Calculated properties

1. V2Ru3Si (space group Cmmm), (010) surface plane: r2SCAN meta-GGA electron work function 4.44 eV
2. CoNiSi4 (space group R-3m): r2SCAN meta-GGA γ (most stable face and termination) 1.32 J/m2, Φ (lowest-energy face, lowest-energy termination) 4.79 eV
3. K2In2B2P4O16(OH)2 (space group P-1): a fit to the RPA's screening (on r2SCAN's bands) inverse screening length μ 1.42 Å⁻¹
4. LaNdTe3 (space group Pnma): r2SCAN+rVV10 atomic volume 33.4 Å³/atom